First-principles data

RPBE + harmonic transition-state theory on rescaled r2SCAN geometries and vibrations predicts that H interstitial migration in vanadium aluminum carbide (P63/mmc, No. 194) (slowest axis [001], without tunneling correction) (remark: not checked against measurements) has a log₁₀ D (D in m²/s) at 100 °C of -33.8, a log₁₀ D (D in m²/s) at 400 °C of -20.9, a log₁₀ D (D in m²/s) at 800 °C of -15.0, an effective activation energy of diffusivity, −kB d(ln D)/d(1/T), at 400 °C of 2.13 eV and a log₁₀ of the diffusivity prefactor in m²/s at 400 °C of -5.0. r2SCAN+rVV10 + harmonic transition-state theory on rescaled r2SCAN geometries and vibrations gives H interstitial migration in niobium trialuminide (I4/mmm, No. 139) (slowest axis [001], without tunneling correction) (remark: not checked against measurements) a log₁₀ D (D in m²/s) at 100 °C of -19.1, a log₁₀ D (D in m²/s) at 400 °C of -12.8, a log₁₀ D (D in m²/s) at 800 °C of -9.9, an effective activation energy of diffusivity, −kB d(ln D)/d(1/T), at 400 °C of 1.05 eV and a log₁₀ of the diffusivity prefactor in m²/s at 400 °C of -5.0. RPBE + harmonic transition-state theory on rescaled r2SCAN geometries and vibrations gives H interstitial migration in vanadium disilicide (P6222, No. 180) (tunneling neglected, along the fastest direction [001]) (remark: not checked against measurements) a log₁₀ D (D in m²/s) at 100 °C of -11.4, a log₁₀ D (D in m²/s) at 400 °C of -9.1, a log₁₀ D (D in m²/s) at 800 °C of -8.0, an effective activation energy of diffusivity, −kB d(ln D)/d(1/T), at 400 °C of 0.39 eV and a log₁₀ of the diffusivity prefactor in m²/s at 400 °C of -6.2. PBEsol + harmonic transition-state theory on rescaled r2SCAN geometries and vibrations gives O interstitial migration in cobalt monosilicide (P213, No. 198) (remark: not checked against measurements; most of the impurity would be trapped at vacancies, so a measured diffusivity would be lower) a log₁₀ D (D in m²/s) at 100 °C of -19.1, a log₁₀ D (D in m²/s) at 400 °C of -13.6, a log₁₀ D (D in m²/s) at 800 °C of -11.0, an effective activation energy of diffusivity, −kB d(ln D)/d(1/T), at 400 °C of 0.93 eV and a log₁₀ of the diffusivity prefactor in m²/s at 400 °C of -6.6. RPBE + harmonic transition-state theory on rescaled r2SCAN geometries and vibrations gives B interstitial migration in titanium trialuminide (I4/mmm, No. 139) (easiest diffusion direction, lying in (001)) (remark: not checked against measurements) a log₁₀ D (D in m²/s) at 100 °C of -23.4, a log₁₀ D (D in m²/s) at 400 °C of -15.7, a log₁₀ D (D in m²/s) at 800 °C of -12.2, an effective activation energy of diffusivity, −kB d(ln D)/d(1/T), at 400 °C of 1.27 eV and a log₁₀ of the diffusivity prefactor in m²/s at 400 °C of -6.2. PBEsol + harmonic transition-state theory on rescaled r2SCAN geometries and vibrations gives N interstitial migration in iridium monosilicide (Pnma, No. 62) (slowest direction, parallel to [100]) (remark: not checked against measurements; reaching this path from the most stable site may cost more) a log₁₀ D (D in m²/s) at 100 °C of -26.6, a log₁₀ D (D in m²/s) at 400 °C of -17.3, a log₁₀ D (D in m²/s) at 800 °C of -12.9, an effective activation energy of diffusivity, −kB d(ln D)/d(1/T), at 400 °C of 1.55 eV and a log₁₀ of the diffusivity prefactor in m²/s at 400 °C of -5.7. r2SCAN + harmonic transition-state theory gives F migration by the interstitial mechanism in NiSi (Pnma) (on the way F takes a site of Si and pushes that atom out, in the slowest direction, along [100]) (remark: not checked against measurements; most of the impurity would be trapped at vacancies, so a measured diffusivity would be lower) a log₁₀ D (D in m²/s) at 100 °C of -17.4, a log₁₀ D (D in m²/s) at 400 °C of -12.6, a log₁₀ D (D in m²/s) at 800 °C of -10.4, an effective activation energy of diffusivity, −kB d(ln D)/d(1/T), at 400 °C of 0.79 eV and a log₁₀ of the diffusivity prefactor in m²/s at 400 °C of -6.7. r2SCAN+rVV10 + harmonic transition-state theory on rescaled r2SCAN geometries and vibrations predicts that I migration by the interstitial mechanism in TiN (Fm-3m) (at rest I takes a site of N and pushes that atom out) (remark: not checked against measurements; the small cell strains the interstitial, raising its energy; the small cell strains the saddle, raising its energy; a lower path may have been missed; most of the impurity would be trapped at vacancies, so a measured diffusivity would be lower) has a log₁₀ D (D in m²/s) at 100 °C of -59.3, a log₁₀ D (D in m²/s) at 400 °C of -35.9, a log₁₀ D (D in m²/s) at 800 °C of -25.1, an effective activation energy of diffusivity, −kB d(ln D)/d(1/T), at 400 °C of 3.89 eV and a log₁₀ of the diffusivity prefactor in m²/s at 400 °C of -6.8. RPBE + harmonic transition-state theory on rescaled r2SCAN geometries and vibrations gives H interstitial migration in zirconium (P63/mmc, No. 194) (tunneling neglected, along the fastest diffusion direction, almost isotropic) (remark: the same calculation in r2SCAN missed its lab check on activation energies) a log₁₀ D (D in m²/s) at 100 °C of -11.7, a log₁₀ D (D in m²/s) at 400 °C of -9.2, a log₁₀ D (D in m²/s) at 800 °C of -8.1, an effective activation energy of diffusivity, −kB d(ln D)/d(1/T), at 400 °C of 0.41 eV and a log₁₀ of the diffusivity prefactor in m²/s at 400 °C of -6.1. RPBE + harmonic transition-state theory on rescaled r2SCAN geometries and vibrations predicts that O interstitial migration in tantalum mononitride (P-6m2, No. 187) (slowest diffusion direction, parallel to the (001) plane) (remark: not checked against measurements; a lower path may have been missed; most of the impurity would be trapped at vacancies, so a measured diffusivity would be lower) has a log₁₀ D (D in m²/s) at 100 °C of -66.4, a log₁₀ D (D in m²/s) at 400 °C of -39.3, a log₁₀ D (D in m²/s) at 800 °C of -26.7, an effective activation energy of diffusivity, −kB d(ln D)/d(1/T), at 400 °C of 4.51 eV and a log₁₀ of the diffusivity prefactor in m²/s at 400 °C of -5.6. PBEsol + harmonic transition-state theory on rescaled r2SCAN geometries and vibrations predicts that H interstitial migration in AlNTi2 (P63/mmc, No. 194) (slowest axis [001], without tunneling correction) (remark: not checked against measurements) has a log₁₀ D (D in m²/s) at 100 °C of -45.7, a log₁₀ D (D in m²/s) at 400 °C of -27.5, a log₁₀ D (D in m²/s) at 800 °C of -19.2, an effective activation energy of diffusivity, −kB d(ln D)/d(1/T), at 400 °C of 3.01 eV and a log₁₀ of the diffusivity prefactor in m²/s at 400 °C of -5.0. RPBE + harmonic transition-state theory on rescaled r2SCAN geometries and vibrations predicts that O migration by the interstitial mechanism in Ru2Al3 (I4/mmm) (in the slowest direction, along [001]) (remark: not checked against measurements) has a log₁₀ D (D in m²/s) at 100 °C of -35.7, a log₁₀ D (D in m²/s) at 400 °C of -22.5, a log₁₀ D (D in m²/s) at 800 °C of -16.3, an effective activation energy of diffusivity, −kB d(ln D)/d(1/T), at 400 °C of 2.21 eV and a log₁₀ of the diffusivity prefactor in m²/s at 400 °C of -5.9. r2SCAN + harmonic transition-state theory predicts that H interstitial migration in titanium diboride (P6/mmm, No. 191) (tunneling neglected, along the fastest diffusion direction, which lies in the (001) plane) (remark: not checked against measurements) has a log₁₀ D (D in m²/s) at 100 °C of -14.2, a log₁₀ D (D in m²/s) at 400 °C of -10.9, a log₁₀ D (D in m²/s) at 800 °C of -9.4, an effective activation energy of diffusivity, −kB d(ln D)/d(1/T), at 400 °C of 0.54 eV and a log₁₀ of the diffusivity prefactor in m²/s at 400 °C of -6.9. RPBE + harmonic transition-state theory on rescaled r2SCAN geometries and vibrations gives O interstitial migration in osmium (P63/mmc, No. 194) (along [001], the fastest diffusion direction) (remark: the same calculation in r2SCAN missed its lab check on diffusivities; most of the impurity would be trapped at vacancies, so a measured diffusivity would be lower; reaching this path from the most stable site may cost more) a log₁₀ D (D in m²/s) at 100 °C of -25.4, a log₁₀ D (D in m²/s) at 400 °C of -17.0, a log₁₀ D (D in m²/s) at 800 °C of -13.1, an effective activation energy of diffusivity, −kB d(ln D)/d(1/T), at 400 °C of 1.40 eV and a log₁₀ of the diffusivity prefactor in m²/s at 400 °C of -6.5. PBEsol + harmonic transition-state theory on rescaled r2SCAN geometries and vibrations predicts that one additional Cl atom incorporated in an amorphous Ru50Ta50 matrix (over-barrier hopping only, averaged over simulation cells) (remark: not checked against measurements; a site's energy may be too low, if the glass itself settled; an unconverged hop may be higher; for H in metallic glasses such barriers are mostly above the measured ones; a learned potential made the glass; may be off by several orders of magnitude) has a log10 diffusivity (m²/s, 25 °C) of -42.7, a log10 diffusivity (m²/s, 100 °C) of -35.5 and a log10 diffusivity (m²/s, 400 °C) of -22.8. r2SCAN+rVV10 + harmonic transition-state theory on rescaled r2SCAN geometries and vibrations predicts that O interstitial migration in Al3Ni2 (P-3m1, No. 164) (easiest diffusion direction, lying in (001)) (remark: not checked against measurements; a lower path may have been missed; reaching this path from the most stable site may cost more) has a log₁₀ D (D in m²/s) at 100 °C of -19.9, a log₁₀ D (D in m²/s) at 400 °C of -14.4, a log₁₀ D (D in m²/s) at 800 °C of -11.8, an effective activation energy of diffusivity, −kB d(ln D)/d(1/T), at 400 °C of 0.92 eV and a log₁₀ of the diffusivity prefactor in m²/s at 400 °C of -7.5. RPBE + harmonic transition-state theory on rescaled r2SCAN geometries and vibrations gives S migration by the interstitial mechanism in TiSi2 (Fddd) (at rest S takes a site of Si and pushes that atom out, with a the shortest axis and c the longest, in the fastest direction, along [001]) (remark: not checked against measurements; most of the impurity would be trapped at vacancies, so a measured diffusivity would be lower) a log₁₀ D (D in m²/s) at 100 °C of -21.1, a log₁₀ D (D in m²/s) at 400 °C of -14.5, a log₁₀ D (D in m²/s) at 800 °C of -11.5, an effective activation energy of diffusivity, −kB d(ln D)/d(1/T), at 400 °C of 1.10 eV and a log₁₀ of the diffusivity prefactor in m²/s at 400 °C of -6.3. r2SCAN+rVV10 + harmonic transition-state theory on rescaled r2SCAN geometries and vibrations gives C interstitial migration in AlOs (Pm-3m, No. 221) (remark: not checked against measurements) a log₁₀ D (D in m²/s) at 100 °C of -31.0, a log₁₀ D (D in m²/s) at 400 °C of -20.0, a log₁₀ D (D in m²/s) at 800 °C of -14.9, an effective activation energy of diffusivity, −kB d(ln D)/d(1/T), at 400 °C of 1.82 eV and a log₁₀ of the diffusivity prefactor in m²/s at 400 °C of -6.4. RPBE + harmonic transition-state theory on rescaled r2SCAN geometries and vibrations gives F interstitial migration in palladium silicide (P-62m, No. 189) (slowest diffusion direction, parallel to the (001) plane) (remark: not checked against measurements) a log₁₀ D (D in m²/s) at 100 °C of -32.7, a log₁₀ D (D in m²/s) at 400 °C of -21.2, a log₁₀ D (D in m²/s) at 800 °C of -15.8, an effective activation energy of diffusivity, −kB d(ln D)/d(1/T), at 400 °C of 1.92 eV and a log₁₀ of the diffusivity prefactor in m²/s at 400 °C of -6.8. r2SCAN+rVV10 + harmonic transition-state theory on rescaled r2SCAN geometries and vibrations gives F interstitial migration in tantalum monocarbide (Fm-3m, No. 225) (stable configuration: substitutional F on the C sublattice plus the ejected C atom) (remark: not checked against measurements; one saddle of the network is mostly a move of host atoms, with an assumed prefactor; most of the impurity would be trapped at vacancies, so a measured diffusivity would be lower) a log₁₀ D (D in m²/s) at 100 °C of -24.2, a log₁₀ D (D in m²/s) at 400 °C of -17.0, a log₁₀ D (D in m²/s) at 800 °C of -13.7, an effective activation energy of diffusivity, −kB d(ln D)/d(1/T), at 400 °C of 1.19 eV and a log₁₀ of the diffusivity prefactor in m²/s at 400 °C of -8.1. r2SCAN+rVV10 + harmonic transition-state theory on rescaled r2SCAN geometries and vibrations predicts that O interstitial migration in trimolybdenum silicide (Pm-3n, No. 223) (remark: not checked against measurements) has a log₁₀ D (D in m²/s) at 100 °C of -18.2, a log₁₀ D (D in m²/s) at 400 °C of -13.0, a log₁₀ D (D in m²/s) at 800 °C of -10.6, an effective activation energy of diffusivity, −kB d(ln D)/d(1/T), at 400 °C of 0.85 eV and a log₁₀ of the diffusivity prefactor in m²/s at 400 °C of -6.6. RPBE + harmonic transition-state theory on rescaled r2SCAN geometries and vibrations predicts that O interstitial migration in titanium monosilicide (Pnma, No. 62) (along [010], the fastest diffusion direction) (remark: not checked against measurements; most of the impurity would be trapped at vacancies, so a measured diffusivity would be lower) has a log₁₀ D (D in m²/s) at 100 °C of -15.0, a log₁₀ D (D in m²/s) at 400 °C of -11.3, a log₁₀ D (D in m²/s) at 800 °C of -9.6, an effective activation energy of diffusivity, −kB d(ln D)/d(1/T), at 400 °C of 0.61 eV and a log₁₀ of the diffusivity prefactor in m²/s at 400 °C of -6.8. PBEsol + harmonic transition-state theory on rescaled r2SCAN geometries and vibrations gives Cl migration by the interstitial mechanism in Al3Sc (Pm-3m) (remark: not checked against measurements; most of the impurity would be trapped at vacancies, so a measured diffusivity would be lower) a log₁₀ D (D in m²/s) at 100 °C of -11.9, a log₁₀ D (D in m²/s) at 400 °C of -9.8, a log₁₀ D (D in m²/s) at 800 °C of -8.9, an effective activation energy of diffusivity, −kB d(ln D)/d(1/T), at 400 °C of 0.34 eV and a log₁₀ of the diffusivity prefactor in m²/s at 400 °C of -7.3. PBEsol + harmonic transition-state theory on rescaled r2SCAN geometries and vibrations predicts that H interstitial migration in titanium aluminide (P4/mmm, No. 123) (slowest axis [001], without tunneling correction) (remark: not checked against measurements; run without spin, though r2SCAN would give the crystal moments) has a log₁₀ D (D in m²/s) at 100 °C of -17.4, a log₁₀ D (D in m²/s) at 400 °C of -12.1, a log₁₀ D (D in m²/s) at 800 °C of -9.6, an effective activation energy of diffusivity, −kB d(ln D)/d(1/T), at 400 °C of 0.88 eV and a log₁₀ of the diffusivity prefactor in m²/s at 400 °C of -5.5.